Calculated properties

| crystal | case | method | remark | result |
|---|---|---|---|---|
| ZnO (wurtzite), Mg content 41.7% of cation sites | stress-free, one quasi-random Zn28Mg20O48 cell, uniform polarization reversal through the layered hexagonal structure | r2SCAN meta-GGA | not checked against measurements | ferroelectric switching barrier 47.7 meV per formula unit; energy difference between the reversed and initial states at fixed dopant positions 0.1 meV per formula unit |
| Al0.67Sc0.33N (wurtzite), La content 16.7% of cation sites | (0001) film at +1% biaxial strain, one quasi-random Al24Sc16La8N48 cell, lowest unconstrained path found for polarization reversal in 48 formula units | r2SCAN meta-GGA | not checked against measurements | ferroelectric switching barrier 26.0 meV per formula unit |
| Al0.67Sc0.33N (wurtzite), Ga content 16.7% of cation sites | (0001) film at +1% biaxial strain, one quasi-random Al24Sc16Ga8N48 cell, uniform polarization reversal through the layered hexagonal structure | r2SCAN meta-GGA | not checked against measurements | ferroelectric switching barrier 217.1 meV per formula unit; energy difference between the reversed and initial states at fixed dopant positions 2.2 meV per formula unit |
| wurtzite AlN with Sc on 25% of the cation sites, with the dopants filling adjacent basal planes in turn | stress-free, Al36Sc12N48 cell, lowest unconstrained path found for polarization reversal in 48 formula units | GGA-PBEsol | not checked against measurements | ferroelectric switching barrier 66.3 meV per formula unit |
| polar orthorhombic (Pca21) Hf0.5Zr0.5O2 with Ce on 6.25% of the cation sites | (001) film at +2% biaxial strain, one quasi-random Hf15Zr15Ce2O64 cell, uniform polarization reversal with the polar and spacer layers swapping roles | GGA-PBEsol | not checked against measurements | ferroelectric switching barrier 15.2 meV per formula unit; energy difference between the reversed and initial states at fixed dopant positions -0.2 meV per formula unit; Ps along c (ΔP/2) 44.3 μC/cm² |
| HfO2 (Pca2₁) | (011) film at -2% biaxial strain, uniform polarization reversal with oxygen crossing the cation planes, through Pbcm | GGA-PBEsol | not checked against measurements | ferroelectric switching barrier 165.5 meV per formula unit; Ps along c (ΔP/2) 66.2 μC/cm² |
| polar orthorhombic (Pca21) Hf0.5Zr0.5O2 with Si on 6.25% of the cation sites | (001) film at -2% biaxial strain, one quasi-random Hf15Zr15Si2O64 cell, uniform polarization reversal through the tetragonal structure | HSE06 on r2SCAN+rVV10 geometries | not checked against measurements | ferroelectric switching barrier 36.8 meV per formula unit |
| GaN (wurtzite), Sc content 50% of cation sites | (0001) film at +2% biaxial strain, one quasi-random Ga24Sc24N48 cell, uniform polarization reversal through the layered hexagonal structure | HSE06 on r2SCAN+rVV10 geometries | not checked against measurements | ferroelectric switching barrier 98.0 meV per formula unit |
| polar orthorhombic (Pca2_1) HfO2, Zr on 25% of cation sites, dopants filling adjacent cation planes in turn, planes normal to the polar phase's c axis | stress-free, Hf24Zr8O64 cell, uniform polarization reversal through the tetragonal structure | r2SCAN+rVV10 | not checked against measurements | ferroelectric switching barrier 73.4 meV per formula unit; energy difference between the reversed and initial states at fixed dopant positions 0.0 meV per formula unit; Ps along c (ΔP/2) 53.8 μC/cm² |
| Al0.75Sc0.25N (wurtzite), Ga content 8.33% of cation sites | (0001) film at -2% biaxial strain, one quasi-random Al32Sc12Ga4N48 cell, lowest unconstrained path found for polarization reversal in 48 formula units | GGA-PBEsol | not checked against measurements | ferroelectric switching barrier 84.3 meV per formula unit |
| cation-deficient wurtzite Al0.67Sc0.33N with 2.08% of cation sites vacant to compensate Ge on 6.25% of cation sites | stress-free, one quasi-random Al28Sc16Ge3N48 cell, uniform polarization reversal through the layered hexagonal structure | GGA-PBEsol | not checked against measurements | ferroelectric switching barrier 70.9 meV per formula unit; energy difference between the reversed and initial states at fixed dopant positions -1.0 meV per formula unit; Ps along c (ΔP/2) 107.1 μC/cm² |
| polar orthorhombic (Pca21) Hf0.5Zr0.5O2 with La on 6.25% of the cation sites and compensating vacancies on 1.56% of the O sites | stress-free, one quasi-random Hf15Zr15La2O63 cell, uniform polarization reversal through the tetragonal structure | r2SCAN+rVV10 | not checked against measurements; the tetragonal structure is distorted | ferroelectric switching barrier 58.8 meV per formula unit; energy difference between the reversed and initial states at fixed dopant positions 44.4 meV per formula unit; Ps along c (ΔP/2) 47.2 μC/cm² |
| polar orthorhombic (Pca21) HfO2 with Mg on 3.12% of the cation sites and compensating vacancies on 1.56% of the O sites | (111) film at +2% biaxial strain, one quasi-random Hf31MgO63 cell, uniform polarization reversal with the polar and spacer layers swapping roles | r2SCAN+rVV10 | not checked against measurements; another path to the same state is lower | ferroelectric switching barrier 64.6 meV per formula unit |
| wurtzite-structure AlN containing 16.7 at.% beryllium and 16.7 at.% hafnium relative to total cations | stress-free, one quasi-random Al32Be8Hf8N48 cell, uniform polarization reversal through the layered hexagonal structure | r2SCAN+rVV10 | not checked against measurements | ferroelectric switching barrier 163.1 meV per formula unit; energy difference between the reversed and initial states at fixed dopant positions -3.9 meV per formula unit; Ps along c (ΔP/2) 119.5 μC/cm² |
| AlN (wurtzite), B content 16.7% of cation sites | (0001) film at +2% biaxial strain, one quasi-random Al40B8N48 cell, uniform polarization reversal through the layered hexagonal structure | GGA-PBEsol | not checked against measurements | ferroelectric switching barrier 275.4 meV per formula unit; energy difference between the reversed and initial states at fixed dopant positions 1.4 meV per formula unit |
| polar Pca2₁ ZrO2 containing Y on 6.25% of cation sites together with compensating O-site vacancies on 1.56% of O sites | (001) film at +2% biaxial strain, one quasi-random Zr30Y2O63 cell, uniform polarization reversal through the tetragonal structure | GGA-PBEsol | not checked against measurements; the tetragonal structure is no minimum here, so the path may pass by others | ferroelectric switching barrier 34.7 meV per formula unit; energy difference between the reversed and initial states at fixed dopant positions 11.5 meV per formula unit; Ps along c (ΔP/2) 42.1 μC/cm² |